Calculated properties

HSE predicts that Li2Mg4InGa3Al2Te10 (P2, no. 3) has a theoretical bandgap energy of 0.72 eV.